Computed values

Bi2GaSnTe6 [P-1]; r²SCAN+rVV10; energy of formation -0.3 eV/atom
AuSbO [P-1]; r²SCAN+rVV10; energy of formation -0.7 eV/atom
Co₆InN₃ [Cmmm, No. 65]; r2SCAN (remark: the magnetic order is undecided); net moment 1.1 μB/atom
Fe₂AlSn [Fm3̄m, No. 225]; r2SCAN; volume 14 Å³/atom
ZrTa2C2 [R-3m]; r2SCAN; volume 14 Å³/atom
SbTe₂ [P3̄m1, No. 164]; r²SCAN+rVV10; net moment 0.0 μB/atom
MgScSbO₅ [P2/c, No. 13], spin polarisation off; r²SCAN+rVV10; volume 11 Å³/atom
monoclinic CoSb₂; r²SCAN+rVV10; density 8.44 g/cm³; cohesive energy 3.64 eV/atom; states at Fermi level 0.104 per eV per atom; vs observed: density 8.34 g/cm³ (300 K)
ScSiBi₄ [P1̄, No. 2]; r²SCAN+rVV10; volume 30 Å³/atom
Li₂CdSnGe [Imma, No. 74], start: HSE06; G₀W₀@HSE06 with spin-orbit coupling; margin of the class by G0W0 0.51 eV; inversion energy by G0W0 (negative if inverted) -0.51 eV; lasting inversion energy by G0W0 -0.51 eV
TaMoO [P2₁/c, No. 14]; r2SCAN; volume 14 Å³/atom
Ba3MgMn6Cu2As6Te2 [Imm2]; HSEsol; volume 23 Å³/atom
AlNbIrTe5 [C2/m]; r²SCAN+rVV10; net moment 0.0 μB/atom
ReMn₂₂B₆ [Cm, No. 8]; r2SCAN (remark: the magnetic order is undecided); largest atomic moment 3.59 μB; magnetisation 0.00 T; size of the spin polarisation at Fermi level 0.00 %; lead of parallel spins over the best other order -254 meV per magnetic atom
YCo(BO3)2 [P-31c]; r²SCAN+U; net moment 0.0 μB/atom
SmScRu2Si2 [P21/m]; a learned potential, on a structure that the potential relaxed and DFT didn't; volume by a learned potential, on a structure that it relaxed and DFT didn't 16.93 Å³ per atom; formation energy by a learned potential, on a structure that it relaxed and DFT didn't -0.805 eV per atom; energy above rivals by a learned potential, on a structure that it relaxed and DFT didn't 64 meV per atom
La3Mn2N5 [Immm]; r2SCAN; largest atomic moment 2.89 μB; magnetisation 0.00 T; size of the spin polarisation at Fermi level 0.00 %; lead of parallel spins over the best other order -182 meV per magnetic atom
Y₇B [Pmma, No. 51]; r2SCAN; density 4.41 g/cm³; energy above competing phases 18 meV/atom; cohesive energy 4.48 eV/atom; states at Fermi level 0.77 per eV per atom
Li₃GaP₂ [Cmce, No. 64]; r2SCAN; shear modulus 43 GPa; Young's modulus 100 GPa
CuGa₃O₅ [C2/m, No. 12]; r2SCAN; density 6.00 g/cm³; energy above competing phases 35 meV/atom; cohesive energy 4.75 eV/atom
Mn₃NiSi (201) surface [P2₁3, No. 198]; r2SCAN; work function 4.4 eV
MnHfN [P2₁/m, No. 11]; r2SCAN; net moment 0.0 μB/atom
AcPtPb [P6₃/mmc, No. 194]; the relaxation of a second structure type (r²SCAN); theoretical change of the functional's gap to the half-Heusler form 0.00 eV; change of volume to the half-Heusler form 5.7 %
Ti2CrGa5 [P4/mmm]; r2SCAN; bulk modulus 111 GPa